DFT results

DFT (r2SCAN) predicts that orthorhombic MoGeO4 [Pmmm] has a volume of 10 Å³ per atom.
DFT (PBEsol) predicts that MgScTa [I4mm] has a bulk modulus of 77 GPa.